Crystal, System, Method, Remark, Energy of the crystal that it was cut from relative to the bulk monoclinic (P21/c) phase [meV per cation]
a free-standing (001) film of 6 cation layers cut from tetragonal (P42/nmc) ZrO2, "indexed on a 3.6 × 3.6 × 5.2 Å cell, with 1 × (3 O replaced by 2 N) on each face per 26 Å² cell", r²SCAN+rVV10, not checked against measurements, 60.9
a free-standing (001) film of 6 cation layers cut from polar orthorhombic (Pca21) Hf0.5Zr0.5O2, "polar axis c, Hf and Zr in alternate planes, 1×2 cell, with 3 × (OH⁻ added on the positive face and H⁺ added on the negative face) per 53 Å² cell", one-shot HSE06 on r²SCAN+rVV10 orbitals and geometries, not checked against measurements, 66.7